First-principles data

We ran rev-vdW-DF2 on the band of the Si-O stretch of OH bonded to Si (mixed with the bend of OH bonded to Si; motion of the slab's own bonds; one mode per cell) at the reacting site before the step Hf-O-H* + Hf(NMe2)4 → Hf-O-Hf(NMe2)3* + HNMe2 (earlier: HfCl4 binds at O-H and loses Cl as HCl, then H2O replaces the grafted group's Cl with OH, releasing HCl (three times)) on α-cristobalite SiO2(101) surface with 4.9 single silanol groups per nm² (1.6 nm² cell) (remark: such values missed their lab check in r2SCAN+rVV10) and found that its harmonic wavenumber is 911 cm-1.